With r2SCAN meta-GGA, we obtain for an O atom (bonded to 1 In and 2 Ga; 3.76 Å from the defect) at interstitial H (charge -1; as a hydroxyl; nearest metals In at 2.6 Å, Ga at 2.6 Å, Ga at 3.1 Å, In at 3.3 Å and Ga at 3.4 Å) in amorphous InGaZnO4 of low density (5.53 g/cm³) (remark: not checked against measurements; a learned potential made the glass; metals trap two of the electrons, and in HSE06 such forms are almost never as stable as charge +1; without the cell's charged background, about 0.2 eV higher per unit of positive charge; with the core hole its sign may differ) a ΔE_B(O 1s, initial state) with respect to the pristine-film O average of 0.14 eV and an initial-state O 1s core-level binding energy shift relative to the same atom in the defect-free structure of -0.25 eV.